Calculated properties

compound	space group	case	method	remark	result
V3Co5	Cmmm, No. 65	-	GGA-PBEsol	-	atomic volume 10.9 Å³/atom
In2Al5AsSb6	Imm2	neutral O interstitial, 28-atom cell, from the pure elements	DFT-LDA	doubtful: it includes the strain energy of another functional's geometry	defect formation energy -2.52 eV